First-principles data

[LDA] Ge₃Sb₆Se₂STe₉, two-dimensional (2D) nanosheet (remark: doubtful): electron affinity (EA) = 4.92 eV
[PBE] rock-salt hafnium nitride, (001) face, 11.3 Å thin film: work function φ = 2.25 eV [observed: HfN (Fm-3m): work function 3.7 eV]
[PBEsol] WC-type molybdenum mononitride [P6̄m2, No. 187], (112̄0) face, 5.7 Å thin film (remark: doubtful: it includes the strain energy of another functional's geometry): surface energy per unit area = 2.34 J m-2
[PBE+D3] Sb2Se3 [Pnma], sheet, 2 layers: electron affinity (EA) = 4.21 eV [observed: Sb2Se3 (Pnma): electron affinity 4.15 eV]